Simulation summary

α-cristobalite SiO₂(101) surface with 4.9 single silanol groups per nm², band of the Si-O stretch of OH bonded to Hf and Si (mixed with the torsion of OH bonded to Si; 2 modes per cell) at the reacting site before the step Hf-O-H* + Hf(NMe2)4 → Hf-O-Hf(NMe2)3* + HNMe2 (earlier: HfCl4 binds at O-H and loses Cl as HCl, then H2O replaces the grafted group's Cl with OH, releasing HCl (three times)), A_cell = 1.6 nm² by rev-vdW-DF2 (remark: not checked against measurements) -> infrared intensity (per cell, field normal to the surface) 41 km/mol